Simulation summary

## ordered MgZn2Sb0.5As1.5 (space group Cm, monoclinic)
HSE06 results
remark: doubtful: it includes the strain energy of another functional's geometry
energy of mixing from MgZn2As2 and MgZn2Sb2 in the P-3m1 structure: 18.30 meV/atom

## MgZn2SbAs (space group C2/m, monoclinic)
HSE06 results
remark: doubtful: it includes the strain energy of another functional's geometry
energy of mixing from MgZn2As2 and MgZn2Sb2 in the P-3m1 structure: 25.73 meV/atom